First-principles data

* Ta3Co20B6 (Fm-3m): DFT (r2SCAN) formation energy -0.23 eV atom⁻¹
* hexagonal W₂PN (P-6m2): DFT (r2SCAN) formation energy -0.18 eV atom⁻¹
* orthorhombic ReIrSi₃ (Pbcn): DFT (r2SCAN) formation energy -0.52 eV atom⁻¹
* AsSe (P21/c): r2SCAN+rVV10 formation energy -0.09 eV atom⁻¹; vs observed: As4Se4 (monoclinic, P21/c): formation enthalpy = -154 kJ/mol (298.15 K)